{"formula": "HfTaNbIr", "sg": "F4̄3m", "xc": "r²SCAN", "lowest q = 0 optical phonon frequency ν_opt (minus sign if imaginary) [cm⁻¹]": 142.0}
{"formula": "W₄Pd", "sg": "Fmmm", "xc": "HSE", "lowest q = 0 optical phonon frequency ν_opt (minus sign if imaginary) [cm⁻¹]": -60.49}
{"formula": "Lu₁₀PN", "sg": "P2/m", "xc": "r²SCAN", "lowest q = 0 optical phonon frequency ν_opt (minus sign if imaginary) [cm⁻¹]": 28.95}
{"formula": "AuLaO₂", "sg": "P6₃/mmc", "xc": "r²SCAN", "lowest q = 0 optical phonon frequency ν_opt (minus sign if imaginary) [cm⁻¹]": -88.13}
{"formula": "Ga₄NP₂As", "sg": "R3m", "case": "at 6 GPa", "xc": "GGA-PBEsol", "lowest q = 0 optical phonon frequency ν_opt (minus sign if imaginary) [cm⁻¹]": 50.23}
{"formula": "ordered NbOI₀.₅Br₁.₅", "sg": "P1", "case": "under uniaxial strain of +3% in the [010] direction", "xc": "rVV10", "lowest q = 0 optical phonon frequency ν_opt (minus sign if imaginary) [cm⁻¹]": 61.07}
{"formula": "VPd", "sg": "Pmma", "case": "under uniaxial strain of -0.75% in the [100] direction", "xc": "MACE-MPA-0 (machine-learned potential)", "lowest q = 0 optical phonon frequency ν_opt (minus sign if imaginary) [cm⁻¹]": 66.16}
{"formula": "VCoSi", "sg": "P6₃mc", "xc": "GGA-PBEsol", "lowest q = 0 optical phonon frequency ν_opt (minus sign if imaginary) [cm⁻¹]": 169.8}
{"formula": "In₅SnSb₃Te", "sg": "P1", "case": "under uniaxial strain of -3.6% in the [010] direction", "xc": "GAM", "lowest q = 0 optical phonon frequency ν_opt (minus sign if imaginary) [cm⁻¹]": 43.53}
{"formula": "GaAsSSe₃", "sg": "P1", "xc": "PET-MAD-S 1.6 (machine-learned potential)", "lowest q = 0 optical phonon frequency ν_opt (minus sign if imaginary) [cm⁻¹]": 54.37}
{"formula": "MgTeO4", "sg": "I-4", "case": "on the lattice of MgSeO4", "xc": "r²SCAN", "lowest q = 0 optical phonon frequency ν_opt (minus sign if imaginary) [cm⁻¹]": 123.2}
{"formula": "Ni₃In₂Bi", "sg": "P6/mmm", "xc": "HISS", "lowest q = 0 optical phonon frequency ν_opt (minus sign if imaginary) [cm⁻¹]": 46.07}
{"formula": "CaCuGeH", "sg": "P4/nmm", "xc": "MACE-MPA-0 (machine-learned potential)", "lowest q = 0 optical phonon frequency ν_opt (minus sign if imaginary) [cm⁻¹]": 30.40}
{"formula": "Mn₂SiMoC₄", "sg": "P3m1", "xc": "r²SCAN", "lowest q = 0 optical phonon frequency ν_opt (minus sign if imaginary) [cm⁻¹]": 79.85}
{"formula": "MgIr2Ga", "sg": "P4/mmm", "case": "+1.5% biaxial strain in the (100) plane", "xc": "GGA-PBEsol", "lowest q = 0 optical phonon frequency ν_opt (minus sign if imaginary) [cm⁻¹]": 81.35}
{"formula": "CsRbAuI", "sg": "F4̄3m", "xc": "r²SCAN", "lowest q = 0 optical phonon frequency ν_opt (minus sign if imaginary) [cm⁻¹]": 39.30}
{"formula": "AgMnO₂", "sg": "C2/m", "case": "biaxial ε∥ = +1%, (100) plane", "xc": "r²SCAN", "remark": "not the ground state", "lowest q = 0 optical phonon frequency ν_opt (minus sign if imaginary) [cm⁻¹]": 81.72}
{"formula": "Rb₃BAs₂", "sg": "C2/c", "xc": "GGA-PBEsol", "lowest q = 0 optical phonon frequency ν_opt (minus sign if imaginary) [cm⁻¹]": 43.50}
{"formula": "Sc₄TiVPd₆", "sg": "C2/m", "xc": "r²SCAN", "remark": "doubtful", "lowest q = 0 optical phonon frequency ν_opt (minus sign if imaginary) [cm⁻¹]": -37.33}
{"formula": "ZrGe", "sg": "Cmcm", "case": "keeping the ZrSi lattice", "xc": "GGA-PBEsol", "lowest q = 0 optical phonon frequency ν_opt (minus sign if imaginary) [cm⁻¹]": 111.4}
{"formula": "TlGa2AlAs4", "sg": "I-42m", "xc": "BEEF-vdW", "lowest q = 0 optical phonon frequency ν_opt (minus sign if imaginary) [cm⁻¹]": 52.81}
{"formula": "SrV₂O₆", "sg": "C2/m", "case": "+2.4% biaxial (010) strain at constant perpendicular cell length", "xc": "r2SCAN+D3(BJ)", "lowest q = 0 optical phonon frequency ν_opt (minus sign if imaginary) [cm⁻¹]": 78.65, "average electronic part of the relative permittivity": 4.382, "zero-frequency electronic refractive index (directional average)": 2.093}
{"formula": "HfNiSi", "sg": "P4/nmm", "xc": "PET-OMat-S (machine-learned potential)", "lowest q = 0 optical phonon frequency ν_opt (minus sign if imaginary) [cm⁻¹]": 105.5}
{"formula": "infinite-layer LaNiO₂", "xc": "GGA-PBEsol", "lowest q = 0 optical phonon frequency ν_opt (minus sign if imaginary) [cm⁻¹]": 108.5}